DFT results

Q: What does DFT (r2SCAN) give for Ni7InGe2 (space group I4/mmm)?
A: The reflectivity for light of wavelength 450 nm is 49 %, the reflectivity for light of wavelength 550 nm is 56 %, the reflectivity for light of wavelength 633 nm is 62 % and the reflectivity for light of wavelength 650 nm is 63 %.

Task: estimate the DFT (r2SCAN) result for MnNi6In (space group P4/mmm).
Answer: electric field gradient Vzz at Mn -0.18 ×10²¹ V/m², EFG asymmetry (Mn) 0.00, modulus of the manganese nuclear quadrupole coupling e²Qq/h 1.43 MHz, position of the highest-frequency peak in the manganese NQR spectrum 0.428 MHz, electric field gradient Vzz at In 0.83 ×10²¹ V/m² and EFG asymmetry (In) 0.00

Q: What does r2SCAN+U give for NaLi2CeI6 (space group R3)?
A: The E_hull is 27 meV per atom and the ρ is 4.22 g/cm3.

Task: estimate the r2SCAN+rVV10 result for the 121Sb Mössbauer spectrum of Sb4Te3 (space group R-3m).
Answer: mean isomer shift δ with respect to InSb -4.47 mm/s